First-principles data

Pd single atom + V_Se(top) + V_Se(bottom), same column, in free-standing 1H-MoSe2 monolayer (at the transition state for passing through) was studied in r²SCAN+rVV10, where its normal distance to the central plane of the 2D layer equals 0.48 Å, its q_Bader(Pd) equals -0.62 e, its Hirshfeld spin moment of Pd equals 0.00 Bohr magnetons, its total spin moment M_tot equals 0 Bohr magnetons, its nearest-neighbour Pd–Mo distance equals 2.34 Å and its structural deformation energy of the sheet equals 3.26 eV. isolated cadmium atom on a free-standing hexagonal BN monolayer with a divacancy (at the transition state for passing through) was studied in r²SCAN+rVV10, where its normal distance to the central plane of the 2D layer equals 0.21 Å, its q_Bader(Cd) equals 0.61 e, its Hirshfeld spin moment of Cd equals 0.00 Bohr magnetons, its total spin moment M_tot equals 0 Bohr magnetons, its nearest-neighbour Cd–N distance equals 2.01 Å and its nearest-neighbour Cd–B distance equals 2.11 Å. Within r²SCAN+rVV10, one Au atom on a free-standing pristine WS2 monolayer with the trigonal prismatic 1H structure (where it lands) (remark: this method missed its lab check) is found to have a normal distance to the central plane of the 2D layer of 3.87 Å. Within r²SCAN+rVV10, isolated Rh atom on suspended pristine bilayer SiO2 (hexagonal) (where it lands) (remark: this method missed its lab check) is found to have a normal distance to the central plane of the 2D layer of 2.18 Å. Within r²SCAN+rVV10, Cr single atom + V_Te(top) + V_Te(bottom), same column, in free-standing 1H-MoTe2 monolayer (where it lands) (remark: this method missed its lab check) is found to have a normal distance to the central plane of the 2D layer of 2.18 Å. Within r²SCAN+rVV10, one O atom + pristine monolayer graphene (free-standing) (where it lands) is found to have a d_⊥ from the sheet midplane of 1.45 Å, a q_Bader(O) of -0.86 e, a magnetic moment in the PAW sphere of O of 0.00 μB, a shortest distance between the guest O and the C atoms of the sheet of 1.46 Å, a maximum displacement d_max of any atom in the sheet of 0.47 Å and a net spin magnetic moment μ_s of 0.00 Bohr magnetons. Within rev-vdW-DF2, one K atom on a free-standing pristine TaS2 monolayer with the trigonal prismatic 1H structure (at the transition state for passing through) is found to have a normal distance to the central plane of the 2D layer of 0.45 Å, a q_Bader(K) of 0.67 e, a Hirshfeld spin moment of K of 0.00 Bohr magnetons, a total spin moment M_tot of 0 Bohr magnetons, a nearest-neighbour K–S distance of 2.65 Å and a nearest-neighbour K–Ta distance of 3.10 Å. isolated Ag atom on a suspended pristine 1T-TiS2 monolayer (at the transition state for passing through) was studied in r²SCAN+rVV10, where its normal distance to the central plane of the 2D layer equals 0.18 Å, its q_Bader(Ag) equals 0.27 e, its Hirshfeld spin moment of Ag equals 0.01 Bohr magnetons, its total spin moment M_tot equals 0.98 Bohr magnetons, its nearest-neighbour Ag–S distance equals 2.38 Å and its nearest-neighbour Ag–Ti distance equals 2.48 Å. one Ti atom on free-standing graphene with a six-atom hole (one ring) whose 6 rim atoms each carry one F (where it lands) was studied in r²SCAN+rVV10 (remark: this method missed its lab check), where its normal distance to the central plane of the 2D layer equals 1.83 Å. one Au atom on free-standing graphene with a 21.8° tilt boundary of pentagons and heptagons (where it lands) was studied in r²SCAN+rVV10 (remark: this method missed its lab check), where its normal distance to the central plane of the 2D layer equals 2.36 Å. Within r²SCAN+rVV10, Bi single atom + V_S(top) + V_S(bottom), same column, in free-standing 1H-MoS2 monolayer (at the transition state for passing through) is found to have a normal distance to the central plane of the 2D layer of 0.00 Å, a q_Bader(Bi) of -0.04 e, a Hirshfeld spin moment of Bi of 0.01 Bohr magnetons, a total spin moment M_tot of 1 Bohr magnetons, a nearest-neighbour Bi–Mo distance of 2.55 Å and a structural deformation energy of the sheet of 5.21 eV. one Mo atom on a free-standing pristine MoTe2 monolayer with the trigonal prismatic 1H structure (where it lands) was studied in r²SCAN+rVV10 (remark: this method missed its lab check), where its normal distance to the central plane of the 2D layer equals 3.69 Å. one Rh adatom on free-standing monolayer h-BN with a tetravacancy (one N and its three neighbours removed) whose 6 rim atoms each hold one H (at the transition state for passing through) was studied in r²SCAN+rVV10, where its normal distance to the central plane of the 2D layer equals 0.00 Å, its q_Bader(Rh) equals 0.01 e, its Hirshfeld spin moment of Rh equals 0.85 Bohr magnetons, its total spin moment M_tot equals 1 Bohr magnetons, its nearest-neighbour Rh–H distance equals 2.00 Å and its nearest-neighbour Rh–N distance equals 2.24 Å. Within r²SCAN+rVV10, one Fe atom on free-standing monolayer 1H-MoS2 with O substituting both S atoms of one column (at the transition state for passing through) is found to have a normal distance to the central plane of the 2D layer of 0.83 Å, a q_Bader(Fe) of 0.89 e, a Hirshfeld spin moment of Fe of 2.53 Bohr magnetons, a total spin moment M_tot of 2 Bohr magnetons, a nearest-neighbour Fe–O distance of 1.89 Å and a nearest-neighbour Fe–Mo distance of 2.25 Å. isolated zirconium atom on a free-standing hexagonal BN monolayer with a divacancy (where it lands) was studied in r²SCAN+rVV10 (remark: this method missed its lab check), where its normal distance to the central plane of the 2D layer equals 1.19 Å. one Xe atom on free-standing monolayer h-BN with a triangular nine-atom hole (six B and three N) whose 9 rim atoms each carry one H (in its physisorption well) was studied in r²SCAN+rVV10, where its d_⊥ from the sheet midplane equals 2.20 Å, its off-center distance from the middle of the defect, parallel to the surface equals 1.23 Å, its q_Bader(Xe) equals 0.01 e, its shortest distance between the guest Xe and the H atoms of the sheet equals 3.15 Å, its shortest distance between the guest Xe and the N atoms of the sheet equals 3.76 Å and its maximum displacement d_max of any atom in the sheet equals 0.05 Å. Within r²SCAN+rVV10, one Au atom adsorbed on free-standing monolayer h-BN perforated by a six-atom (one-ring) hole (where it lands) (remark: this method missed its lab check) is found to have a normal distance to the central plane of the 2D layer of 0.00 Å. single Co atom on freestanding 1H-WS2 monolayer with two adjacent S column vacancies (four S atoms missing) (at the transition state for passing through) was studied in r²SCAN+rVV10, where its normal distance to the central plane of the 2D layer equals 0.00 Å, its q_Bader(Co) equals -0.38 e, its Hirshfeld spin moment of Co equals 1.24 Bohr magnetons, its total spin moment M_tot equals 1 Bohr magnetons, its nearest-neighbour Co–W distance equals 2.17 Å and its structural deformation energy of the sheet equals 2.99 eV. one Ni atom on defect-free freestanding single-layer GaSe (at the transition state for passing through) was studied in r²SCAN+rVV10, where its normal distance to the central plane of the 2D layer equals 0.88 Å, its q_Bader(Ni) equals -0.04 e, its Hirshfeld spin moment of Ni equals 0.00 Bohr magnetons, its total spin moment M_tot equals 0 Bohr magnetons, its nearest-neighbour Ni–Ga distance equals 2.22 Å and its nearest-neighbour Ni–Se distance equals 2.54 Å. Within rev-vdW-DF2, one Ag atom on a free-standing pristine TaS2 monolayer with the trigonal prismatic 1H structure (where it lands) (remark: the same calculation in r2SCAN+rVV10 missed its lab check) is found to have a normal distance to the central plane of the 2D layer of 3.14 Å. Zn single atom on suspended monolayer h-BN with a single V_B defect (where it lands) was studied in r²SCAN+rVV10 (remark: this method missed its lab check), where its normal distance to the central plane of the 2D layer equals 0.99 Å. Zn single atom on free-standing 1H-phase MoS2 monolayer with one Nb dopant occupying one Mo site (at the transition state for passing through) was studied in r²SCAN+rVV10, where its normal distance to the central plane of the 2D layer equals 0.00 Å, its q_Bader(Zn) equals 0.56 e, its Hirshfeld spin moment of Zn equals 0.04 Bohr magnetons, its total spin moment M_tot equals 1 Bohr magnetons, its nearest-neighbour Zn–S distance equals 2.24 Å and its nearest-neighbour Zn–Mo distance equals 2.40 Å. Within r²SCAN+rVV10, single Co atom on free-standing graphene with a six-atom vacancy (one ring removed) whose 6 edge atoms are each terminated by one H (where it lands) (remark: this method missed its lab check) is found to have a normal distance to the central plane of the 2D layer of 1.52 Å. isolated Mg atom on a suspended pristine 1T-SnS2 monolayer (at the transition state for passing through) was studied in r²SCAN+rVV10, where its normal distance to the central plane of the 2D layer equals 0.23 Å, its q_Bader(Mg) equals 1.67 e, its nearest-neighbour Mg–S distance equals 2.41 Å, its nearest-neighbour Mg–Sn distance equals 2.73 Å and its structural deformation energy of the sheet equals 4.52 eV.